At the r²SCAN+SOC level, a neutral Mo monovacancy (site 1 of 3) in TaMo2N3 [#162] (36 atoms per supercell) (remark: doubtful: the average over energy may be far from the value at the Fermi level itself, and can even change the other way) shows a DOS within ~0.4 eV of EF of 0.344 states/eV per atom. At the HSE06 hybrid DFT level, Pt3Sn2 [Pnma] shows a DOS within ~0.4 eV of EF of 0.277 states/eV per atom. At the DFT (PBEsol) level, a Nb atom occupying a Rh lattice site in RhCo3 [#221] (substituted fraction x = 1/8) shows a DOS within ~0.4 eV of EF of 1.345 states/eV per atom, a DOS spin polarization near EF of -33.88 %, a net spin magnetic moment per cell of 40.65 Bohr magnetons and a largest single-site spin moment (m_max) of 1.635 Bohr magnetons. According to SG4, Mg5Zr2Ta2 [#71] has a DOS within ~0.4 eV of EF of 0.669 states/eV per atom and an excess enthalpy over a mechanical mixture of I4/mmm Mg5Zr4 and I4/mmm Mg5Ta4 of 21.85 meV per atom.